(1 1 0) TaNbC$_{2}$ surface (P4/mmm), 8.9-Å-thick slab by vdW-DF-cx (remark: doubtful: it includes the strain energy of another functional's geometry) → surface energy per unit area 2.02 J/m^2
HfTi$_{3}$N$_{4}$ (P4/mmm) by PET-OMAD-S (machine-learned potential) → E$_{f}$ -1.94 eV atom⁻¹
Sr2Co2O5 (P4/mmm), neutral O vacancy (next to 2 Co), 36-atom cell by PBE (remark: doubtful) → total spin moment m$_{s}$ of the cell 20.82 μ_B
MgB$_{2}$Si$_{2}$ (P2$_{1}$/c), point defect Si$_{Mg}^{×}$, 30-atom supercell by PBE → near-Fermi-level density of states (DOS, window half-width ≈ 0.4 eV) 0.277 states/eV per atom
Zn$_{2}$SSe (P$\bar{4}$m2), point defect Zn$_{S}^{×}$, 32-atom supercell by PBE → average nearest-neighbor outward relaxation at the defect site 0.121 angstrom, largest displacement of a host atom 0.233 angstrom
CdSn$_{5}$O$_{6}$ (Pmm2) by rVV10 → mean atomic volume 18.4 Å³ per atom
TiVGe2Si2 (F222), (110) surface, 10.3 Å film by r2SCAN → electron work function 4.15 eV
WIrO4 (I41md), Sb substituting for Ir, 25% Sb by LDA → near-Fermi-level density of states (DOS, window half-width ≈ 0.4 eV) 0.452 states/eV per atom
(1 0 0) CaCoNiAs$_{2}$ surface (I$\bar{4}$m2), 8.0-Å-thick slab by PBEsol (remark: doubtful) → net magnetic moment μ 0.04 μB/atom
W$_{4}$SeTe$_{7}$ (Cm), point defect V$_{W}^{×}$ (site 2 of 4), relative to the pure elements, supercell of 24 atoms by PBE (remark: doubtful: it includes the strain energy of another functional's geometry) → formation enthalpy 2.07 eV
Ag2PdO2 (Immm), (010) surface, 9.1 Å film by PBEsol (remark: doubtful: it includes the strain energy of another functional's geometry) → surface energy per unit area 1.03 J/m^2
Si$_{4}$C (I$\bar{4}$m2) by Tersoff (force field) (remark: doubtful: it relaxed to a cell whose proportions differ from the given one's by over 8%) → mean atomic volume 15.3 Å³ per atom
(11$\bar{2}$0) AlGaN$_{2}$ surface (P3m1), 4.8-Å-thick slab by HSE06@PBE → calculated min. direct gap 2.724 eV
palladium (I4/mmm), point defect B$_{i}^{×}$, +1% biaxial strain in the (001) plane, 27-atom supercell by r2SCAN (remark: doubtful) → near-Fermi-level density of states (DOS, window half-width ≈ 0.4 eV) 1.327 states/eV per atom
MoSiC2 (P63mc) by PBEsol (remark: without LO-TO splitting) → maximum zone-center phonon frequency (no LO-TO splitting) 778 cm-1
ZnCdRh$_{4}$O$_{8}$ (F$\bar{4}$3m) by PBEsol → bulk modulus B$_{0}$ 189 GPa